First-principles data

Compound & Case & Theory & Remark & Result \\
\hline
freestanding (-101)-oriented monoclinic HfO2 (P21/c) thin film with a thickness of 8 cation layers & H2O coverage of 5 per 35 Å² on each side & r2SCAN+rVV10 & not checked against measurements; some molecules are loosely bound and turn easily; sensitive to the arrangement of H & mean Bader charge of H2O bound to no cations (at the face with the lower vacuum level) 0.00 e; average cation–H2O bond length for H2O coordinated to 1 cation on the lower-vacuum-level face 2.26 angstrom; ⟨q_Bader⟩ for H2O coordinated by 1 cation on the lower-E_vac surface 0.00 e \\
a free-standing (010) film of 6 cation layers cut from monoclinic (P21/c) Hf0.5Zr0.5O2 & Hf and Zr in alternate planes, with 4 H2O taken up on each face per 27 Å² cell & r2SCAN+rVV10 & not checked against measurements; some molecules are loosely bound and turn easily; sensitive to the arrangement of H & mean Bader charge of H2O bound to no cations (at the face with the higher vacuum level) 0.00 e \\